Simulation summary

Zr6FeSi2 (space group P31m, trigonal) | r²SCAN | a: 7.543 angstrom | unit-cell edge length c: 3.503 angstrom
Sc3Ru2IrAl3 (space group P-62m, hexagonal) | LDA | density of electronic states g(E) within roughly 0.4 eV on either side of the Fermi level: 0.682 states/eV per atom
Ni3Ga2Al (space group P-3m1, trigonal), zinc-for-gallium substitution (Zn_Ga), substituted fraction x = 1/12 | r²SCAN | a: 4.056 angstrom | unit-cell edge length c: 4.981 angstrom | average distance from the dopant site to its 8 nearest neighbors: 2.517 angstrom | per-atom volume change ΔV/V_0: -0.144 %
Co2B(100) (space group I4/mcm, tetragonal), slab thickness = 9.8 Å | HSE | calculated band gap: 0.0 eV [measured: bulk Co2B (I4/mcm): band gap = 0 eV (a metal, no gap)]
Ti3Zn2O(001) (space group P4132, cubic), slab thickness = 8.4 Å | HISS | electron work function: 3.7 eV
BaRh6Si4 (space group P-6m2, hexagonal), germanium-for-silicon substitution (Ge_Si) (9-fold site), substituted fraction x = 1/12 | r²SCAN | density of electronic states g(E) within roughly 0.4 eV on either side of the Fermi level: 0.344 states/eV per atom
ScSb3Se4TeS (space group Pm, monoclinic) | HSE06+D3 | cell volume per atom: 28 Å³/atom
ordered AlP0.25As0.5Sb0.25(100) (space group I-42m, tetragonal), slab thickness = 8.6 Å | HSE | surface formation energy: 1.2 J/m2
Ge6Si5C (space group Pm, monoclinic), arsenic-for-germanium substitution (As_Ge) (site 2 of 6), substituted fraction x = 1/12 | r²SCAN | ΔE_sub: 0.1 eV
Cd2OSe (space group I-42d, tetragonal) | MACE-MPA-0 (machine-learned potential) | incompressibility: 63 GPa
CsAgS3 (space group C2/c, monoclinic) | PBEsol+D3 (remark: doubtful: it includes the strain energy of another functional's geometry) | enthalpy of formation: -0.6 eV atom⁻¹
MgScS2 (space group R-3m, rhombohedral), neutral sulfur self-interstitial (S_i), 28-atom simulation cell | r2SCAN+rVV10 | density of electronic states g(E) within roughly 0.4 eV on either side of the Fermi level: 0.326 states/eV per atom
B4PAsSb2 (space group R3m, rhombohedral) | r²SCAN | cell volume per atom: 15 Å³/atom
B2 ScCo | WC | largest atomic spin magnetic moment: 0.199 Bohr magnetons
CsK2CdF5 (space group Immm, orthorhombic), neutral potassium-on-cesium antisite (K_Cs), 36-atom simulation cell | HSE | calculated largest energy gap near the Fermi level: 6.308 eV | calculated occupied-unoccupied gap: 6.308 eV
Ta5VPt2 (space group P-4m2, tetragonal), nickel-for-platinum substitution (Ni_Pt), substituted fraction x = 1/8 | PET-OMat-S (machine-learned potential) | ΔE_sub: 1.5 eV
Ni2CuIn(100) (space group I-4m2, tetragonal), slab thickness = 9.3 Å | TASK | electron work function: 4.2 eV
Zr2WGe2(100) (space group P4/mbm, tetragonal), slab thickness = 6.8 Å | WC | density of electronic states g(E) within roughly 0.2 eV on either side of the Fermi level: 0.935 states/eV per atom
K2Pb2O3 (space group I213, cubic) | RS-DDH | calculated largest energy gap near the Fermi level: 2.833 eV | calculated occupied-unoccupied gap: 2.833 eV
Zr5Si3N (space group P63/mcm, hexagonal), antimony-for-silicon substitution (Sb_Si), substituted fraction x = 1/12 | HSE | ΔE_sub: 0.4 eV
Ge7S2Te5 (space group Cm, monoclinic), arsenic-for-tellurium substitution (As_Te) (site 3 of 5), substituted fraction x = 1/15 | r2SCAN+rVV10 | ΔE_sub: 0.6 eV
Na2Li2SrP2(11-20) (space group R-3m, rhombohedral), slab thickness = 11.1 Å | SCAN+rVV10 | VBM depth below vacuum: 3.7 eV
InAl7As8 (space group Pmm2), neutral As vacancy (site 5 of 6), 32-atom cell, from the pure elements | r2SCAN+rVV10 | E_f: 4.6 eV
LaGa2 (space group Cmmm, orthorhombic), yttrium-for-lanthanum substitution (Y_La), 25% Y-doped, under -2.4% (11-20) epitaxial strain | optB88-vdW | density of electronic states g(E) within roughly 0.4 eV on either side of the Fermi level: 0.513 states/eV per atom